| crystal | space group | case | method | remark | result |
|---|---|---|---|---|---|
| Pt2CoNiAl4 | P4mm | - | DFT (r2SCAN) | - | volume 12.9 Å³/atom |
| LaAlSe2 | Cm, No. 8 | at 6 GPa | SCAN+rVV10 | - | median energy of the optical transitions 2.963 eV |
| WRhNi2 | P4/mmm, No. 123 | on the lattice of TaRhNi2 | DFT-LDA | - | net moment 0.00 μB/atom |
| ScSi2 | I4/mmm, No. 139 | - | DFT-LDA | - | energy of formation -0.39 eV/atom |
| MnNi5Cu6 | Immm, No. 71 | at 3 GPa | r2SCAN+rVV10 | - | density of states within about 0.4 eV of the Fermi level 0.841 states/eV per atom; spin polarisation near the Fermi level -43.18 %; largest spin moment on one atom 3.817 μB |
| La4AsSe7 | P-4m2, No. 115 | - | hybrid DFT (HSE06) | - | volume 25.4 Å³/atom |
| VCrC | P-31m, No. 162 | - | DFT (PBEsol) | without LO-TO splitting | top optical phonon 760 cm-1 |
| YSn3N4 | P63/mmc | - | PET-OMAD-S (machine-learned potential) | - | energy of formation -0.18 eV/atom |
| VMoPtNi | Pmmm, No. 47 | - | PBEsol+DMFT | - | largest lasting moment of a d shell in the paramagnet 0.212 μB; largest instantaneous moment of a d shell 1.858 μB; mass enhancement of the quasiparticles 1.264 |
| Au2ZnSiS3Se | Cm, No. 8 | - | WC | - | hole mass (harmonic mean over directions) 0.488 m_e |
| Hf2Ir2Co2InZn | P-4m2, No. 115 | - | DFT (PBEsol) | - | energy of formation -0.47 eV/atom |
| InGa7Se7S | P3m1, No. 156 | at 6 GPa | rev-vdW-DF2 | - | mean electron mass 0.31 m_e |